First-principles data

## formation of CH3CHC* and H* from adsorbed CH3CH2C on (010)-oriented ScSi with Sc/Si surface termination (Miller indices for c < a < b)
harmonic transition-state theory on optB88-vdW//rev-vdW-DF2 results
remark: the same calculation in rev-vdW-DF2 missed its lab check on barriers
log10 of the site-normalized backward rate constant in s⁻¹ at unit coverages, 300 °C: 5.7

## dissociation of adsorbed C2H6 into 2 adsorbed CH3 on Mo(321)
harmonic transition-state theory on RPBE//rev-vdW-DF2 results
log10 of the site-normalized backward rate constant in s⁻¹ at unit coverages, 300 °C: -10.7
log10 of the reactive sticking coefficient at 300 °C: -18.0

## formation of cyclo[CH2CH2CHCHCH]* and H* from cyclo[CH2CH2CH2CHCH]* on the Si termination of tetragonal MoSi2(112)
harmonic transition-state theory on r²SCAN+rVV10//rev-vdW-DF2 results
remark: the same calculation in rev-vdW-DF2 missed its lab check on barriers; the surface itself rearranges
log10 of the site-normalized backward rate constant in s⁻¹ at unit coverages, 300 °C: 5.4

## HfNF* dissociation to HfF* and N* on HfN(100) with mixed Hf/N termination
harmonic transition-state theory on optB88-vdW//rev-vdW-DF2 results
remark: the same calculation in rev-vdW-DF2 missed its lab check on barriers; the program warned about an electronic state; the saddle has no imaginary mode on a rigid slab
log10 of the site-normalized backward rate constant in s⁻¹ at unit coverages, 300 °C: 9.9

## surface step Al(CH3)2* + CuI* → Al(CH3)2I* + Cu* on the aluminum-terminated (001) face of θ-CuAl2
harmonic transition-state theory on optB88-vdW//rev-vdW-DF2 results
remark: the same calculation in rev-vdW-DF2 missed its lab check on barriers; the surface itself rearranges
log10 of the site-normalized backward rate constant in s⁻¹ at unit coverages, 300 °C: 5.5

## SiH3SiHSiH3* → SiH3SiH* + SiH3* step on the Si-terminated ZrSi2(021) slab (bulk axes ordered c < a < b)
harmonic transition-state theory on RPBE//rev-vdW-DF2 results
remark: a bond is so stretched that an adsorbate may be little more than its pieces; an earlier saddle may be higher
log10 of the site-normalized backward rate constant in s⁻¹ at unit coverages, 300 °C: 4.1

## conversion of NH3* and I* to NH2* and HI* on the Si-terminated (210) facet of TiSi (unit cell with b < c < a)
harmonic transition-state theory on rev-vdW-DF2 results
remark: this method missed its lab check on barriers
log10 of the site-normalized backward rate constant in s⁻¹ at unit coverages, 300 °C: 11.0

## decomposition of Nb(N(CH3)2)5* to Nb(N(CH3)2)4* and N(CH3)2* on the silicon-terminated (10-12) surface of NbSi2
harmonic transition-state theory on RPBE//rev-vdW-DF2 results
remark: an earlier saddle may be higher
log10 of the site-normalized backward rate constant in s⁻¹ at unit coverages, 300 °C: -5.3
log10 of the reactive sticking coefficient at 300 °C: -22.2

## dissociation of adsorbed CH2CH2I into adsorbed CH2CHI and H on Cu(111)
harmonic transition-state theory on r²SCAN+rVV10//rev-vdW-DF2 results
remark: the same calculation in rev-vdW-DF2 missed its lab check on barriers; only an estimate, as no saddle converged; a reactant or product has no intact minimum
log10 of the site-normalized backward rate constant in s⁻¹ at unit coverages, 300 °C: 6.8

## formation of SiBrI2* and an adsorbed bromine atom from SiBr2I2* on silicon-terminated C49-type TiSi2(021) (Miller indices for a < c < b)
harmonic transition-state theory on r²SCAN+rVV10//rev-vdW-DF2 results
remark: the same calculation in rev-vdW-DF2 missed its lab check on barriers; the surface itself rearranges; an adsorbate has partly split; the path may rise further; only an estimate, as no saddle converged
log10 of the site-normalized backward rate constant in s⁻¹ at unit coverages, 300 °C: -3.0

## the reaction MoH2Cp2* → MoH2(cyclo[CCHCHCHCH])(Cp)* + H* on Si-terminated Mo3Si(110)
harmonic transition-state theory on RPBE//rev-vdW-DF2 results
log10 of the site-normalized backward rate constant in s⁻¹ at unit coverages, 300 °C: 2.4
log10 of the reactive sticking coefficient at 300 °C: -8.3

## reaction Al(CH3CH(CH2)CH3)2(CH2CHCH2)* → Al(CH3CH(CH2)CH3)(CH2CHCH2)* + CH3CH(CH2)CH3* on Al/Rh-terminated RhAl(110)
harmonic transition-state theory on RPBE//rev-vdW-DF2 results
remark: no saddle was found on the path
log10 of the site-normalized backward rate constant in s⁻¹ at unit coverages, 300 °C: 9.3
log10 of the reactive sticking coefficient at 300 °C: -1.6